Computed values

Formula  Theory  Remark  Result
film of orthorhombic NiGe (001) on rhombohedral KNdS2 (10-14)  r2SCAN+rVV10  -  shortest interfacial contact distance 2.31 angstrom; interface dipole potential step ΔV 1.50 eV
P63/mmc Re(10-10) on Pbcn MgTe2O5(010)  r2SCAN+rVV10  this method failed a lab check: work of separation  ideal work of separation 2.42 J/m2
film of hexagonal Ti (10-10) on fergusonite GdNbO4 (010)  r2SCAN+rVV10  -  shortest interfacial contact distance 1.96 angstrom; interface dipole potential step ΔV -0.0385 eV
TiSi2 (001) [Cmcm]/hexagonal MoSe2 (0001)  r2SCAN+rVV10 with HSE06 band edges  this method failed a lab check: a barrier's change between two metals on one substrate  electron barrier height 0.444 eV; hole barrier height 0.958 eV